Simulation summary

Crystal & Symmetry & Method & E_ads of H2O (r2SCAN) [eV] & E_ads of NH3 (r2SCAN) [eV] & r²SCAN relative adsorption energy ΔΔE_ads(H2O − NH3) [eV] \\
\hline
Ti2FeRu2Rh3B2(310) surface & Pbam & DFT (r2SCAN) & -1.07 & -1.31 & 0.238 \\